{"formula": "Ba3Zn4Ge2", "sg": "C2/m", "case": "(010) surface, 6.6 Å film", "xc": "r2SCAN+SOC", "calculated band-gap energy [eV]": 0.00}
{"formula": "monoclinic Ga3Ni2Ca2", "sg": "No. 12", "case": "(100)-oriented surface, 4.5 Å film", "xc": "SG4", "E_vac − E_F [eV]": 2.51}
{"formula": "L11 PtCu", "sg": "R-3m", "xc": "WC", "DOS near E_F (about ±0.4 eV) [states/eV per atom]": 0.543}
{"formula": "Cd2STe", "sg": "R3m", "case": "(11-20) surface, 4.4 Å film", "xc": "HSE06", "E_vac − E_CBM [eV]": 3.29}
{"formula": "SrMg2I6", "sg": "C2/m", "xc": "rev-vdW-DF2", "CBM effective mass [m_0]": 0.32}
{"formula": "trigonal InVTiC", "sg": "No. 164", "case": "neutral vacancy on the vanadium sublattice (v_V), 32-atom cell", "xc": "HSE06", "DOS near E_F (about ±0.4 eV) [states/eV per atom]": 0.272, "spin polarization near the Fermi level [%]": -0.07, "net magnetic moment of the simulation cell (spin only) [Bohr magnetons]": 2.009, "maximum atom-resolved spin moment [Bohr magnetons]": 0.946}
{"formula": "orthorhombic Pd2Sc5As", "sg": "No. 69", "case": "neutral Sc self-interstitial (Sc_i), 32-atom cell, from the pure elements", "xc": "PET-OMAD-S (machine-learned potential)", "defect formation enthalpy ΔH_f [eV]": 2.77}
{"formula": "hexagonal Pd3V", "sg": "No. 194", "case": "(0001)-oriented surface, 8.8 Å film", "xc": "MVS", "DOS near E_F (about ±0.2 eV) [states/eV per atom]": 1.007, "spin polarization near the Fermi level [%]": 55.96, "maximum atom-resolved spin moment [Bohr magnetons]": 2.023}